First-principles data

EAM (force field) run on Cu7Al3 in C2/m finished: lowest optical phonon at the zone centre (negative if imaginary) = 91.39 cm⁻¹
EAM (force field) run on WPt8 in I4/mmm finished: lowest optical phonon at the zone centre (negative if imaginary) = 77.29 cm⁻¹
SevenNet-0 (machine-learned potential) run on PtPdTe2Se2 in Pc finished: lowest optical phonon at the zone centre (negative if imaginary) = 30.70 cm⁻¹
SevenNet-0 (machine-learned potential) run on WPt3Ni in C2/c finished: lowest optical phonon at the zone centre (negative if imaginary) = 17.76 cm⁻¹
SevenNet-l3i5 (machine-learned potential) run on Hf2ZrPd4Si4 in Immm finished: lowest optical phonon at the zone centre (negative if imaginary) = 62.13 cm⁻¹
PBEsol run on NbFe4B2 in Cmmm finished: lowest optical phonon at the zone centre (negative if imaginary) = 146.2 cm⁻¹
PBEsol run on In3BiTe in P21/m finished: lowest optical phonon at the zone centre (negative if imaginary) = 20.20 cm⁻¹
MACE-MPA-0 (machine-learned potential) run on TlHfS2Cl in P21/m finished: lowest optical phonon at the zone centre (negative if imaginary) = 27.77 cm⁻¹
PBEsol run on CsRbPtC2 in P3m1 finished: lowest optical phonon at the zone centre (negative if imaginary) = 31.30 cm⁻¹
PET-OMat-S (machine-learned potential) run on FeCo2Ni in P4mm finished: lowest optical phonon at the zone centre (negative if imaginary) = 134.7 cm⁻¹
PBEsol run on YTaN2 in R-3m finished: lowest optical phonon at the zone centre (negative if imaginary) = 128.8 cm⁻¹
PET-OMat-S (machine-learned potential) run on Ga4AlAs3Sb2 in R3m finished: lowest optical phonon at the zone centre (negative if imaginary) = 35.62 cm⁻¹
PBEsol run on ScTi2N2 in Immm finished: lowest optical phonon at the zone centre (negative if imaginary) = 238.2 cm⁻¹
PBEsol run on Fe2AlSi in P4/mmm finished: lowest optical phonon at the zone centre (negative if imaginary) = 217.3 cm⁻¹
PBEsol run on LiSbS in P21/m finished: lowest optical phonon at the zone centre (negative if imaginary) = 40.51 cm⁻¹
PET-OMat-S (machine-learned potential) run on TaNb2Mo3 in Cmmm finished: lowest optical phonon at the zone centre (negative if imaginary) = 55.36 cm⁻¹